Computed values

DFT (r2SCAN) predicts that trigonal LaAl₂Si₂ (space group P3̄m1, trigonal) (under biaxial strain of +3% in the (0001) plane, other dimensions fixed) has a density of states within about 0.2 eV of the Fermi level of 0.365 states/eV per atom, an energy relative to the unstrained cell of 18.79 meV/atom and a mean in-plane stress, positive in tension of 4.312 GPa.

DFT (PBEsol) gives monoclinic BeZnS₂ (space group Cm, monoclinic) a hole mass (harmonic mean over directions) of 0.472 m_e, a shear modulus (Hill average) of 47.24 GPa, a Young's modulus (Hill average) of 120.0 GPa, a Poisson's ratio (Hill average) of 0.271, a longitudinal speed of sound in a polycrystal of 6.569 km/s and a transverse speed of sound in a polycrystal of 3.685 km/s.

DFT (r2SCAN) predicts that rhombohedral Pd₃Te₂ (space group R32, rhombohedral) has a formation energy of -0.40 eV/atom.

DFT (r2SCAN) predicts that trigonal InAlP₂ (space group P3m1, trigonal) (uniaxially strained by -0.75% along [0001]) has an energy relative to the unstrained cell of 0.609 meV/atom and a uniaxial stress, positive in tension of -1.120 GPa.

MGGAC gives Ga4PSb3 (space group Cm) a theoretical band gap of 0.49 eV.

hybrid DFT (HSE06) predicts that tetragonal lanthanum tantalate (space group I4₁/a, tetragonal) (biaxial ε_∥ = +2.4%, (001) plane) has a lowest optical phonon at the zone centre (negative if imaginary) of 80.87 cm⁻¹.

DFT (r2SCAN) predicts that orthorhombic TaNb₃Mo₄ (space group Pmmm, orthorhombic) has a lowest optical phonon at the zone centre (negative if imaginary) of 89.92 cm⁻¹.

DFT (PBEsol) gives orthorhombic Cu₅As (space group Cmmm, orthorhombic) a density of 8.984 g/cm³, a mean distance to the nearest neighbour of 2.536 Å, a lattice constant a of 3.634 Å, a lattice constant b of 11.00 Å, a lattice constant c of 3.632 Å and a mean distance from the Cu site to its first shell of neighbours of 2.703 Å.